C-type yttrium sesquioxide, nitrogen dopant on an oxygen site, M_tot = 1 μ_B at q = +4, M_tot = 2 μ_B at q = +3, metastable state at q = +3
functional: r²SCAN
remark: it has rearranged away from the named sites; one charge is never the lowest (negative U); a lower electronic state was found; from an extrapolated curve; such barriers missed their lab check, and real ones can be far lower
classical e⁻ capture barrier (CCD curve crossing, q_initial = +4): 0.70 eV

beta-gallium sesquioxide (C2/m, monoclinic), phosphorus dopant on an oxygen site, 3-fold Ga-coordinated O site, mean distance 1.91 Å, total magnetic moment 1 μB for q = 0 and 0 μB for q = -1
functional: DD-r2SCAN
remark: one charge is never the lowest (negative U); the host also self-traps holes; from an extrapolated curve; such barriers missed their lab check, and real ones can be far lower
ΔEb for hole capture, q = -1 (classical, from potential energy curves along the configuration coordinate): 1.83 eV

wurtzite GaN (P63mc), Cd on Ga's site next to a vacancy of Ga, net spin 1 μB at charge +1 and 0 μB at charge 0
functional: HISS
remark: the same atoms are lower as another defect; such barriers missed their lab check, and real ones can be far lower
classical e⁻ capture barrier (CCD curve crossing, q_initial = +1): 1.07 eV
activation barrier for capture of an electron at charge +1, Marcus model: 1.10 eV
hole capture barrier from Marcus theory (initial charge state 0): 0.20 eV

4H-carborundum (P63mc, hexagonal), carbon self-interstitial next to the carbon self-interstitial, μ_tot(q = +1) = 1 μB, μ_tot(q = 0) = 0 μB
functional: HISS
remark: such barriers missed their lab check, and real ones can be far lower
classical e⁻ capture barrier (CCD curve crossing, q_initial = +1): 1.99 eV
activation barrier for capture of an electron at charge +1, Marcus model: 2.30 eV
hole capture barrier from Marcus theory (initial charge state 0): 0.04 eV

diamond cubic Si (Fd-3m), interstitial F next to interstitial O, net spin 0 μB at charge +1 and 1 μB at charge 0
functional: DD-r2SCAN
remark: one charge is never the lowest (negative U); such barriers missed their lab check, and real ones can be far lower
ΔEb for hole capture, q = 0 (classical, from potential energy curves along the configuration coordinate): 0.28 eV

monoclinic hafnium(IV) oxide, nitrogen dopant on an oxygen site next to a nitrogen dopant on an oxygen site, on O bonded to 4 Hf at 2.20 Å on average and O bonded to 4 Hf at 2.20 Å on average, magnetization 0 μB per cell at charge 0 and 1 μB per cell at charge -1, not the lowest-energy form at charge 0
functional: r²SCAN
remark: one charge is never the lowest (negative U); a lower electronic state was found; the carrier changes its orbital on the way; the host also self-traps holes; such barriers missed their lab check, and real ones can be far lower
ΔEb for hole capture, q = -1 (classical, from potential energy curves along the configuration coordinate): 0.00 eV
hole capture barrier from Marcus theory (initial charge state -1): 0.04 eV

anatase TiO2 (I41/amd), Zn on Ti's site, net spin 1 μB at charge -1 and 0 μB at charge -2
functional: DD-r2SCAN
remark: one charge is never the lowest (negative U); the host also self-traps holes; from an extrapolated curve; such barriers missed their lab check, and real ones can be far lower
ΔEb for hole capture, q = -2 (classical, from potential energy curves along the configuration coordinate): 0.00 eV
hole capture barrier from Marcus theory (initial charge state -2): 0.01 eV

2H-aluminium nitride, rhenium dopant on an aluminum site, μ_tot(q = +4) = 0 μB, μ_tot(q = +3) = 1 μB
functional: DD-r2SCAN
remark: an unsure charge correction; such barriers missed their lab check, and real ones can be far lower
ΔEb for hole capture, q = +3 (classical, from potential energy curves along the configuration coordinate): 0.04 eV
hole capture barrier from Marcus theory (initial charge state +3): 0.04 eV

alpha-Al2O3 (R-3c), Mg on Al's site next to interstitial H, net spin 1 μB at charge -1 and 0 μB at charge -2, in a metastable form at charge -1
functional: HSE06
remark: one charge is never the lowest (negative U); the pair isn't bound at some charges; from an extrapolated curve; such barriers missed their lab check, and real ones can be far lower
ΔEb for hole capture, q = -2 (classical, from potential energy curves along the configuration coordinate): 1.13 eV

tetragonal rutile tin(IV) oxide, manganese dopant on a tin site, μ_tot(q = 0) = 3 μB, μ_tot(q = -1) = 4 μB
functional: DD-r2SCAN
remark: from an extrapolated curve; such barriers missed their lab check, and real ones can be far lower
classical e⁻ capture barrier (CCD curve crossing, q_initial = 0): 0.00 eV

indium gallium zinc oxide (P2/m, monoclinic), tin dopant on an indium site next to a tungsten dopant on an indium site, cations ordered, sites In with 6 O at a mean 2.19 Å and In with 6 O at a mean 2.19 Å, net moment 1 μB at charge +3 and 2 μB at charge +2, taken in its metastable configuration at charge +3
functional: HISS
remark: the pair isn't bound at some charges; from an extrapolated curve; such barriers missed their lab check, and real ones can be far lower
classical e⁻ capture barrier (CCD curve crossing, q_initial = +3): 0.01 eV
ΔEb for hole capture, q = +2 (classical, from potential energy curves along the configuration coordinate): 0.60 eV

HfZrO4 (Pc), Mg on Hf's site next to a vacancy of O, on the O site with 2 Hf + 1 Zr neighbours at a mean 2.11 Å, net spin 0 μB at charge 0 and 1 μB at charge -1
functional: r²SCAN
remark: such barriers missed their lab check, and real ones can be far lower
classical e⁻ capture barrier (CCD curve crossing, q_initial = 0): 0.00 eV
activation barrier for capture of an electron at charge 0, Marcus model: 0.01 eV

wurtzite ZnO (P63mc), C on O's site, net spin 1 μB at charge +3 and 0 μB at charge +2, in a metastable form at charge +3
functional: HISS
remark: one charge is never the lowest (negative U); such barriers missed their lab check, and real ones can be far lower
classical e⁻ capture barrier (CCD curve crossing, q_initial = +3): 0.21 eV
activation barrier for capture of an electron at charge +3, Marcus model: 0.13 eV
ΔEb for hole capture, q = +2 (classical, from potential energy curves along the configuration coordinate): 0.05 eV
hole capture barrier from Marcus theory (initial charge state +2): 0.03 eV

monoclinic zirconium(IV) oxide, nickel dopant on a zirconium site, M_tot = 2 μ_B at q = +2, M_tot = 1 μ_B at q = +1, metastable state at q = +1
functional: HISS
remark: the same atoms are lower as another defect; the host also self-traps holes; such barriers missed their lab check, and real ones can be far lower
ΔEb for hole capture, q = +1 (classical, from potential energy curves along the configuration coordinate): 0.03 eV
hole capture barrier from Marcus theory (initial charge state +1): 0.03 eV

bixbyite diindium trioxide, carbon dopant on an oxygen site, μ_tot(q = +3) = 1 μB, μ_tot(q = +2) = 0 μB
functional: HSE06
remark: it has rearranged away from the named sites; a lower state was found; one charge is never the lowest (negative U); from an extrapolated curve; such barriers missed their lab check, and real ones can be far lower
classical e⁻ capture barrier (CCD curve crossing, q_initial = +3): 0.01 eV
activation barrier for capture of an electron at charge +3, Marcus model: 0.01 eV